AsIrS in Pca21, 193Ir Mössbauer spectrum by r2SCAN → quadrupole splitting ΔEQ of Ir -0.83 mm/s, Vzz(Ir) -5.34 ×10²¹ V/m², asymmetry parameter of the electric field gradient at Ir 0.16
IrPt3Si4Zr2 in P-4m2, 193Ir Mössbauer spectrum by r2SCAN → quadrupole splitting ΔEQ of Ir -2.32 mm/s, Vzz(Ir) -15.1 ×10²¹ V/m², asymmetry parameter of the electric field gradient at Ir 0.00
Ag2Au2Sr7 in Imm2, 197Au Mössbauer spectrum by r2SCAN → quadrupole splitting ΔEQ of Au 1.07 mm/s, Vzz(Au) 9.71 ×10²¹ V/m², asymmetry parameter of the electric field gradient at Au 0.52
Pd6PtAu in C2/m, 197Au Mössbauer spectrum by r2SCAN → quadrupole splitting ΔEQ of Au -0.13 mm/s, Vzz(Au) -1.26 ×10²¹ V/m², asymmetry parameter of the electric field gradient at Au 0.06